{"formula": "monoclinic lanthanum orthotantalate", "case": "point defect Pb_Ta, x_Pb = 25%", "xc": "LDA", "net spin moment of the cell [μB]": 0.999, "largest spin moment on one atom [μB]": 0.327}
{"formula": "GST-124", "sg": "R3m", "case": "point defect Ti_Sb (site 1 of 2), 1/8 substitution", "xc": "SOGGA11", "remark": "doubtful", "net spin moment of the cell [μB]": 0.097, "largest spin moment on one atom [μB]": 0.072}
{"formula": "MnCl4", "sg": "C2/c", "case": "neutral Mn vacancy, 30-atom cell", "xc": "vdW-DF-C09", "net spin moment of the cell [μB]": 15, "largest spin moment on one atom [μB]": 2.711}
{"formula": "CoNi2AgAl4", "sg": "P4/mmm", "case": "neutral Ag vacancy, 32-atom cell", "xc": "HISS", "remark": "doubtful", "net spin moment of the cell [μB]": 7.51}
{"formula": "La₃LuO₆", "sg": "R3̄", "case": "point defect N_O (site 1 of 2), 1/24 substitution", "xc": "PBEsol", "net spin moment of the cell [μB]": 1, "largest spin moment on one atom [μB]": 0.666}
{"formula": "LiB₆C", "sg": "Amm2", "case": "point defect Be_Li, 1/8 substitution", "xc": "r²SCAN+D3(BJ)-ATM", "remark": "doubtful", "net spin moment of the cell [μB]": 0.111, "largest spin moment on one atom [μB]": 0.016}
{"formula": "Hf2TiGeO8", "sg": "P2/m", "case": "neutral F interstitial, 24-atom cell", "xc": "PBEsol", "net spin moment of the cell [μB]": 1, "largest spin moment on one atom [μB]": 0.304}
{"formula": "Na2CdSnO4", "sg": "P2/m", "case": "neutral Na-on-Sn antisite, 32-atom cell", "xc": "N12", "net spin moment of the cell [μB]": 3, "largest spin moment on one atom [μB]": 0.414}